DFT results

Pt3TiY2Si4 (P-4m2) by HSE06 => computed band gap 0.00 eV
Ga5CoTm (P4/mmm) by r2SCAN => resistivity times mean free path along worst axis 26.7 ×10⁻¹⁶ Ω m²
Ir2Zr3 (P-3m1) by r2SCAN => colour CIELAB (L*) 75, colour CIELAB (a*) -2, colour CIELAB (b*) 7, colour CIELAB (C*) 8
AgAu2Zn2 (C2/m) by r2SCAN => mean interband ε2 from 800 to 2500 nm 32